DFT results

We ran r2SCAN+D4 on ordered AlP0.4As0.6 (space group I-4m2) and found that its orientationally averaged effective hole mass (harmonic average) is 0.338 mₑ.
We ran AM05 on Na2Ga2SSe3 (space group C2) and found that its orientationally averaged effective hole mass (harmonic average) is 0.533 mₑ.
When Ba2Pb2SbSe2Br (space group I4/mmm) is calculated with HSE06, the orientationally averaged effective hole mass (harmonic average) is 0.382 mₑ and the maximum zone-centre vibrational frequency of the computational cell is 148.5 cm-1.
When SrBiS2Cl (space group C2/m) is calculated with PBEsol, the orientationally averaged effective hole mass (harmonic average) is 2.873 mₑ, the VRH shear modulus G is 11.30 GPa, the VRH Young's modulus is 29.97 GPa, the Poisson's ratio from the Hill-averaged bulk and shear moduli is 0.326 and the polycrystalline longitudinal sound velocity is 3.066 km s⁻¹.
We ran LMBJ on Li2MgCdN2 (space group R3m) and found that its orientationally averaged effective hole mass (harmonic average) is 0.809 mₑ.
When ZnBAlS4 (space group I-4) is calculated with PBEsol, the orientationally averaged effective hole mass (harmonic average) is 1.093 mₑ, the VRH shear modulus G is 33.26 GPa, the VRH Young's modulus is 85.33 GPa, the elastic tensor component C11 is 98.68 GPa and the elastic tensor component C12 is 35.28 GPa.
We ran r2SCAN+D4 on LiSr2AgAs2 (space group P-6m2) and found that its orientationally averaged effective hole mass (harmonic average) is 0.115 mₑ.
We ran r2SCAN+D3(BJ)-ATM on Fr2CsH3 (space group I4/mmm) and found that its orientationally averaged effective hole mass (harmonic average) is 0.642 mₑ.
We ran mTASK on LiLuS2 (space group R-3m) and found that its orientationally averaged effective hole mass (harmonic average) is 0.897 mₑ.
When LuAlTa2O8 (space group Cmmm) is calculated with MS1, the orientationally averaged effective hole mass (harmonic average) is 2.869 mₑ.
We ran r²SCAN on SrCaCdAsP (space group Cmc21) and found that its orientationally averaged effective hole mass (harmonic average) is 0.373 mₑ and its maximum zone-centre vibrational frequency of the computational cell is 275.7 cm-1.
When RbSnAs (space group R3m) is calculated with mBJ, the orientationally averaged effective hole mass (harmonic average) is 0.531 mₑ.